{"formula": "bare AlN(101̄0) surface", "case": "surface N atom (bonded to 3 Al, and to Hf of the adsorbate; level with the adsorbate-free surface's top heavy atom) beside intact adsorbed Hf(NEtMe)4, adsorbed at a surface density of 0.59 × 10¹⁴ per cm²", "xc": "HSE06 ΔSCF on r²SCAN+rVV10 geometries", "remark": "its lab check passed, but had no case like this; partly dissociated, with a bond stretched by over 18%; at best metastable, as a reacted form is lower", "N 1s core-level binding energy (CLBE, from the surface's pre-adsorption vacuum level, aligned to one measured peak) [eV]": 400.89, "E_B(N 1s) − E_B(substrate N 1s) [eV]": -0.23}
{"formula": "amino-functionalized (001) facet of monoclinic-phase HfO₂, carrying 3.8 NH₂ bridges and 3.8 OH bridges per nm²", "case": "surface N atom (bonded to 2 H and Hf, and to O of the adsorbate; donating an H bond to O; 0.8 Å above the adsorbate-free surface's top heavy atom) beside intact adsorbed O3, adsorbed at a surface density of 0.95 × 10¹⁴ per cm²", "xc": "HSE06 ΔSCF on r²SCAN+rVV10 geometries", "remark": "its lab check passed, but had no case like this; the surface is metastable, as it has a lower form; at best metastable, as a reacted form is lower; a bond of the surface opens", "N 1s core-level binding energy (CLBE, from the surface's pre-adsorption vacuum level, aligned to one measured peak) [eV]": 405.56}
{"formula": "bare TiN(100) surface", "case": "surface N atom (bonded to 5 Ti, and to Hf of the adsorbate; 0.2 Å above the adsorbate-free surface's top heavy atom) beside intact adsorbed Hf(NEtMe)4, adsorbed at a surface density of 0.56 × 10¹⁴ per cm²", "xc": "PBEsol ΔSCF on r²SCAN+rVV10 geometries", "remark": "its lab check passed, but had no case like this", "E_B(N 1s) (E_F = 0, calibrated to one experimental line) [eV]": 397.48, "E_B(N 1s) − E_B(substrate N 1s) [eV]": 0.05}
{"formula": "α-Al₂O₃(0001) after hydroxylation, with 5.1 OH/nm² in terminal and 5.1 OH/nm² in bridging positions", "case": "N atom (in C4H13N2Si; bonded to 2 C and Si) of the adsorbed product of the step O-H* + SiH(NMe2)3 → O-SiH(NMe2)2* + HNMe2, adsorbed at a surface density of 0.73 × 10¹⁴ per cm²", "xc": "PBEsol ΔSCF on r²SCAN+rVV10 geometries", "remark": "its lab check passed, but had no case like this; the product may have lower forms", "N 1s core-level binding energy (CLBE, from the surface's pre-adsorption vacuum level, aligned to one measured peak) [eV]": 403.99}
{"formula": "α-quartz SiO₂(0001) with Si–O–Si bridges closing the surface and no hydroxyls", "case": "N atom (in C3H8N; bonded to 2 C, and to 2 Si of the surface) of the adsorbed product of the step Hf(NEtMe)4 → Hf(NEtMe)3* + NEtMe*, adsorbed at a surface density of 0.70 × 10¹⁴ per cm²", "xc": "r²SCAN ΔSCF on r²SCAN+rVV10 geometries", "remark": "its lab check passed, but had no case like this; the product may have lower forms", "N 1s core-level binding energy (CLBE, from the surface's pre-adsorption vacuum level, aligned to one measured peak) [eV]": 406.23}